parallel bilayer of BN midway between Ab Bc and Ab Ca stacking, stacking listed bottom to top, anions in uppercase, under an out-of-plane electric field D/ε0, positive pointing up, fixed atomic positions by rev-vdW-DF2 (remark: not checked against measurements) → energy relative to Ab Bc stacking at -2 V/nm 3.37 meV per unit cell, energy relative to Ab Bc stacking at -1 V/nm 3.77 meV per unit cell, energy relative to Ab Bc stacking at -0.4 V/nm 4.01 meV per unit cell, energy relative to Ab Bc stacking at 0 V/nm 4.18 meV per unit cell, energy relative to Ab Bc stacking at 0.4 V/nm 4.34 meV per unit cell, energy relative to Ab Bc stacking at 1 V/nm 4.58 meV per unit cell